formula; space group; case; theory; remark; result
peracetic acid oxidation of the Si-H bond of SiH3-H in water; -; 3 additional explicit water molecules, 1 M etchant, single-step oxidation; DLPNO-CCSD(T)/CBS//B3LYP-D4 plus ωB97M-V/SMD solvation; this method missed its lab check; "Gibbs free energy barrier at 25 °C (largest rise from the reactants or any preceding minimum) 135.6 kJ mol⁻¹; log10 of the pseudo-first-order Eyring rate constant per bond in s⁻¹ at 25 °C and 1 mol/L etchant -11.0"
SiH3(NiPr2) adsorbed on the bare (111) facet of Pt; -; not dissociated, surface concentration 0.94E14 cm-2; r²SCAN+rVV10; at best metastable, as a reacted form is lower in r2SCAN+rVV10; "surface preparation energy (distortion to the adsorption geometry) 0.00 eV; E_def(adsorbate) 0.03 eV; interaction energy between the deformed adsorbate and the deformed surface -1.05 eV; nonlocal vdW term of the adsorption energy -0.66 eV"
the reaction ScCp2* + AlH(CH3)2Cl* → Sc(CH3)Cp2* + AlH(CH3)Cl* on Al/Sc-terminated Al3Sc(111); -; -; rev-vdW-DF2; this method puts whole depositions too far uphill; reaction energy relative to isolated adsorbed species, without coadsorbate interactions 0.24 eV
antipolar orthorhombic (Pbca) ZrO2 with Ce on 6.25% of the cation sites, with the dopants filling adjacent cation planes in turn, normal to the polar phase's c axis; -; stress-free, Zr30Ce2O64 cell; HSE06 on r²SCAN+rVV10 geometries; not checked against measurements; energy difference from the polar Pca2_1 phase, E − E(Pca2_1) -4.4 meV per formula unit
gaseous Ir(CO)(N2)⁺; -; triplet, cation of: carbonyl(dinitrogen)iridium; ωB97X-D3(BJ); -; "Hirshfeld charge on Ir 0.55 e; total Hirshfeld charge of the carbon monoxide ligand 0.21 e; Hirshfeld charge on the dinitrogen ligand 0.24 e; integrated spin density on the Ir atom (Hirshfeld partitioning) 1.96; Hirshfeld spin density on the CO ligand 0.03; Hirshfeld spin population on the dinitrogen ligand 0.02"
amorphous Al2O3 with 7.2 OH per nm²; -; "surface O atom (bonded to Al, and to Si of the adsorbate; accepting an H bond from O; 0.4 Å below the adsorbate-free surface's top heavy atom) beside reacted SiMeCl3 (split into CH3Cl2Si (on O) and Cl (with no bond to the surface)), coverage 0.90 per nm²"; HSE06 ΔSCF on r²SCAN+rVV10 geometries; "its lab check passed, but had no case like this; one small patch, and a learned potential made the glass; the surface is metastable, as it has a lower form; other products may be lower"; "O 1s BE (vs. E_vac of the adsorbate-free surface, one-point calibration to experiment) 536.64 eV; binding energy offset of the oxygen 1s photoemission peak from the substrate's own peak 0.65 eV"
diamond cubic Si; Fd-3m; interstitial Si, charge +1, spin 1/2, about C3v symmetry, nucleus: Si with 4 Si at 2.35 to 2.37 Å, 4.49 Å from the atom with the most spin, mean of 3 alike; r²SCAN on HSE06 geometries; "this charge is never the stable one; the isotropic part lacks core polarization"; "²⁹Si Fermi contact term -61.3 MHz; anisotropic ²⁹Si hyperfine constant b (A∥ = a + 2b) -2.29 MHz"
gaseous CoFCl; -; name: chlorofluorocobalt; ωB97M-V//ωB97X-D3(BJ); -; "Co 3d character of the vertically ionized orbital 78 %; Cl 3p character of the vertically ionized orbital 18 %; F 2p character of the vertically ionized orbital 4 %; root-mean-square radius of the orbital emptied on vertical ionisation 1.2 angstrom"
unpassivated Ir(111) surface; -; "reaction OH* → O* + H* (ligand's decomposition on a metal; following H2O → OH* + H), surface supercell of 1.02 nm²"; transition-state theory on RPBE//r²SCAN+rVV10; -; "log10 of k in 1/s for the activated step at a temperature of 100 °C 2.1; log10 of k in 1/s for the activated step at a temperature of 200 °C 4.4; log10 of k in 1/s for the activated step at a temperature of 300 °C 5.9; log10 of k in 1/s for the activated step at a temperature of 400 °C 7.0"
O3 adsorbed on the clean α-MoO3(010) surface; -; not dissociated, surface concentration 0.77E14 cm-2; r²SCAN+rVV10; -; "total Bader charge summed over the adsorbate atoms, net of nuclear charge 0.00 e; ΔE_vac on adsorption -0.18 eV"
the gas-phase dissociative electron attachment e⁻ + GaMe(NMe2)2 → Ga(NMe2)2 + CH3⁻; -; -; ωB97M-V//ωB97X-D3(BJ); not checked against measurements; 0 K thermochemical limit for the reaction 3.26 eV
surface vacancy on hcp Ru(10-11); -; most stable termination, unreconstructed; RPBE + transition-state theory with r²SCAN vibrations; the same calculation in r2SCAN missed its lab check on pure metals' adatoms; "base-10 logarithm of the defect diffusion coefficient (cm²/s) parallel to [010] at 300 °C -10.8; common logarithm of the surface mass-transport product δD (cm³/s) for diffusion along [010] at 100 °C -38.1; common logarithm of the surface mass-transport product δD (cm³/s) for diffusion along [010] at 300 °C -28.0; common logarithm of the surface mass-transport product δD (cm³/s) for diffusion along [010] at 400 °C -25.2"
the gas-phase dissociation Si(SiMe3)F3⁻ → Si(SiMe3)F2 + F⁻; -; -; ωB97M-V//ωB97X-D3(BJ); "not checked against measurements; the ion is at best metastable; a dipole-bound anion wouldn't show in this basis"; energy change on dissociation at 0 K 3.02 eV
amorphous InGaZnO4; -; "O atom (bonded to 2 In, 1 Ga and 1 Zn; 2.90 Å from the defect) at an O vacancy (charge 0; the missing O was bonded to 3 In and 1 Ga; nearest metals In at 1.5 Å, In at 2.1 Å, Ga at 2.5 Å, In at 2.8 Å and Ga at 3.5 Å)"; LAK on r²SCAN geometries; "such values missed their lab check; a learned potential made the glass"; NQCC C_Q for ¹⁷O -3.58 MHz
NbO2F⁺ → F⁺ + NbO2 in the gas phase; -; -; ωB97M-V//ωB97X-D3(BJ); not checked against measurements; energy change on dissociation at 0 K 12.85 eV
vapor-phase elimination of atomic H from GeH3(NCO) to give GeH2(NCO); -; -; PBE0-D3(BJ)//ωB97X-D3(BJ); not checked against measurements; dissociation energy at 0 K 3.38 eV
InAl7N8; No. 8; Ni replacing In (NiIn), chemically ordered alloy; HSE06; this method missed its lab check on levels; emission bandwidth at 300 K for hole capture by a center of charge -1 0.56 eV
V_O near the a-HfO2/a-In2O3 interface; -; 1.0 Å into the amorphous HfO2 from interface 1, total charge +2, reaction: among the atoms of H in the O vacancy + H on a nearby anion, a step that breaks In-H, Hf-H and O-H and forms In-H, Hf-H and O-H; HSE06 + transition-state theory with a kT/h prefactor; "one path at one site in one model; a more direct path may be much lower; not checked against measurements"; "log10 kf (kf in s⁻¹, ZPE-corrected) at 125 °C -7.5; log10 kf (kf in s⁻¹, ZPE-corrected) at 400 °C 1.1; log10(k_rev/s⁻¹) with zero-point energy correction at 125 °C -7.4; log10(k_rev/s⁻¹) with zero-point energy correction at 400 °C 1.1"
Mg-substituted wurtzite ZnO (25% of all cation sites) with substitution limited to every second c-plane cation layer; -; no applied stress or strain, modeled with a Zn36Mg12O48 cell; PBEsol; not checked against measurements; "lattice parameter a 3.243 angstrom; cell length c 5.180 angstrom"
aqueous Ga–As oxidation reaction between H2O2 and the GaCl2(H2O)–AsH2 molecular cluster model of GaAs; -; microsolvated by 3 additional H2O, c(etchant) = 1 mol/L, oxidation in multiple steps; LC-ωPBE-D3(BJ)/SMD//B3LYP-D4; "this method missed its lab check; B3LYP-D4 and ωB97M-V disagree, so the saddle may be misplaced; the metal has fewer neighbors than in many solids, so may react far more easily than its film; the metal may hold too few waters; ωB97M-V's barriers on metals are below measured ones"; "Gibbs free energy barrier at 25 °C (largest rise from the reactants or any preceding minimum) 120.0 kJ mol⁻¹; log10 of the pseudo-first-order Eyring rate constant per bond in s⁻¹ at 25 °C and 1 mol/L etchant -8.2"
TiN(111) ending in a complete oxygen layer at the would-be nitrogen sites, with every third O atom bonded to H; -; pyridine adsorbed, supercell area of 0.93 nm²; transition-state theory on r²SCAN+rVV10; not checked against measurements; "Arrhenius activation energy for molecular desorption (250 °C) 0.74 eV; log10 A (s⁻¹), molecular desorption, 250 °C 16.5; lg(k_des/s⁻¹), molecular desorption, T = 150 °C 7.7; lg(k_des/s⁻¹), molecular desorption, T = 250 °C 9.4; lg(k_des/s⁻¹), molecular desorption, T = 350 °C 10.5; lg(k_des/s⁻¹), molecular desorption, T = 450 °C 11.3"
chlorine transfer from ScCl2* to the Sc/Si-terminated ScSi(010) surface (c < a < b axis convention) to give ScCl* and Cl*; -; -; RPBE//rev-vdW-DF2; "this method puts whole depositions too far uphill; the program warned about an electronic state"; reaction energy relative to isolated adsorbed species, without coadsorbate interactions 0.77 eV
Si36N22C28H54 model of a-SiCN:H at 39 at% H; -; one Ar atom, site: bottleneck of one cell, ring atoms: 13 Si, 10 C, 3 N, center to nearest atom of undisturbed glass: 1.73 Å, closest contact: Ar–H 2.40 Å; r²SCAN on r²SCAN+rVV10 geometries; "not checked against measurements; the glass is a bond-switching model; the top is approximate, as no saddle converged"; "permeation barrier (highest point on the lowest-barrier path through the glass, relative to the free gas) 0.83 eV; diffusion barrier (highest point on the lowest-barrier path through the glass, relative to the lowest-energy site) 0.87 eV"
amorphous Ta2O5 with 4.7 OH/nm²; -; "MoO2Cl2 adsorbed on a full inhibitor layer of ethanol (bound by EtOH + OH* → C2H5O* + H2O; 4.7 per nm²), supercell area of 1.27 nm²"; transition-state theory on optB88-vdW//r²SCAN+rVV10; "not checked against measurements; one patch of a glass that a learned potential made; the slab has a lower form; with estimated vibrations"; "Arrhenius activation energy for molecular desorption (400 °C) 0.89 eV; lg(k_des/s⁻¹), molecular desorption, T = 250 °C 10.3; lg(k_des/s⁻¹), molecular desorption, T = 400 °C 12.2"
InN; -; La replacing In (LaIn); HSE06; this method missed its lab check; only thermodynamically stable charge state 0.00 e
Si(CH3)2(OH)/Mo(110); -; -; RPBE//rev-vdW-DF2; the same calculation in rev-vdW-DF2 missed its lab check; ΔE_form (ref. CH4(g), SiH4(g), H2O(g), H2(g)) -0.55 eV
amorphous In-Zn oxide (In:Zn = 1:1); -; O atom (bonded to 3 In and 2 Zn at 1.98 to 2.57 Å), defect-free, quenched sample 3; r2SCAN; "such values missed their lab check; a learned potential made the glass"; "NQCC C_Q for ¹⁷O -3.13 MHz; asymmetry parameter η of the electric field gradient tensor 0.38"
4H-SiC; No. 186; vacancy–As defect pair (VSi–AsSi), in the lowest-energy configuration along its migration path; HSE06; "a rival form or path lies close; not checked against measurements"; "relaxation volume in charge state +1 with the Fermi level at the valence band maximum -6.7 Å³; trace of the relaxation volume tensor for q = +1, EF at the CBM -6.3 Å³"
single gas-phase pair of neutral Be and Te atoms; -; interaction energy as a fraction of the bare internuclear repulsion, lowest state identified; scalar-relativistic r²SCAN; not checked against measurements; "Coulomb screening function at an internuclear distance of 0.125 Å 0.396; Coulomb screening function at an internuclear distance of 0.15 Å 0.347; Coulomb screening function at an internuclear distance of 0.2 Å 0.274; Coulomb screening function at an internuclear distance of 0.25 Å 0.216; Coulomb screening function at an internuclear distance of 0.3 Å 0.171; Coulomb screening function at an internuclear distance of 0.35 Å 0.138"
elementary step *Al(CH3)2 + *RhCl3 → *Al(CH3)2Cl + *RhCl2 on the Rh(111) surface; -; -; r²SCAN+rVV10//rev-vdW-DF2; "this method puts whole depositions too far uphill; the slab's lower magnetic state isn't used"; reaction energy relative to isolated adsorbed species, without coadsorbate interactions -0.17 eV
Al2O3 on GaN(0001); -; "N atom (bonded to 1 H at 1.01 Å and 3 Ga at 1.96 to 1.97 Å; bonded to the added H; 1.3 Å into the GaN from the interface at the N face (000-1) of GaN) at interstitial H (charge +1; 2.3 Å into the GaN from the interface at the N face (000-1) of GaN) in a stack"; HSE06 ΔSCF; "atoms' shifts narrowly missed their lab check; one small model of the interface; the glass has partly ordered"; N 1s core-level shift relative to the mean binding energy inside defect-free GaN 0.89 eV
gaseous MoO2Br2; -; name: dibromodioxomolybdenum; r²SCAN-D4//ωB97X-D3(BJ); not checked against measurements; "vertical ionization energy 10.90 eV; adiabatic ionisation potential (AIP) 10.90 eV; EA (vertical) 1.84 eV; adiabatic EA 2.50 eV; E(neutral) − E(anion) at the anion's equilibrium geometry 2.82 eV"